SevenNet-0 (machine-learned potential) gives Mg5S4Te (space group I-4m2) (+2.25% biaxial strain in the (001) plane, other dimensions held) a strain energy of 7.529 meV atom⁻¹ and an average in-plane stress (tensile positive) of 2.065 GPa.
r2SCAN+rVV10 gives ordered WS1.5Te0.5 (space group P3m1) (ε = +2% along [11-20], all other strain components zero) a strain energy of 5.263 meV atom⁻¹ and a σ (uniaxial, tension positive) of 4.162 GPa.
PET-MAD-S 1.6 (machine-learned potential) gives ordered Ga0.5Al0.5N (space group P4/nmm) (applied [110]–[001] shear of +3%) a strain energy of 6.371 meV atom⁻¹ and a σ_shear of 7.705 GPa.
PET-OMAD-S (machine-learned potential) gives ordered In0.25Ga0.75N (space group Amm2) (+2% isotropic strain within the (001) plane) a strain energy of 6.158 meV atom⁻¹ and an average in-plane stress (tensile positive) of 3.870 GPa.
PBEsol gives B4 magnesium selenide (+2.4% isotropic strain within the (10-10) plane) a strain energy of 5.791 meV atom⁻¹ and an average in-plane stress (tensile positive) of 1.512 GPa.
r2SCAN gives KCuCl2 (space group I-42d) (+1.5% isotropic strain within the (001) plane) a strain energy of 1.830 meV atom⁻¹ and an average in-plane stress (tensile positive) of 0.808 GPa.
LDA predicts that GaAlS2Se (space group Cm) (+0.5% isotropic strain within the (100) plane) has a strain energy of 0.335 meV atom⁻¹ and an average in-plane stress (tensile positive) of 0.490 GPa.
PET-OMat-S (machine-learned potential) predicts that InGaPSb (space group Pmm2) (+1% isotropic strain within the (100) plane) has a strain energy of 1.615 meV atom⁻¹ and an average in-plane stress (tensile positive) of 0.921 GPa.
PBEsol predicts that wurtzite AlAs (space group P63mc) (-3.6% uniaxial strain along [0001]) has a strain energy of 12.57 meV atom⁻¹ and a σ (uniaxial, tension positive) of -4.819 GPa.
AM05 predicts that Ga4PAsSb2 (space group Pmm2) (under uniaxial strain of +1.5% in the [010] direction) has a strain energy of 1.560 meV atom⁻¹ and a σ (uniaxial, tension positive) of 1.332 GPa.
r2SCAN gives ZnPbSn2P3Sb (space group P1) (-0.5% isotropic strain within the (100) plane) a strain energy of 0.191 meV atom⁻¹ and an average in-plane stress (tensile positive) of -0.226 GPa.
SG4 gives CsBrF6 (space group R-3m) (+2.25% biaxial strain in the (11-20) plane, other dimensions held) a strain energy of -0.578 meV atom⁻¹ and an average in-plane stress (tensile positive) of 0.332 GPa.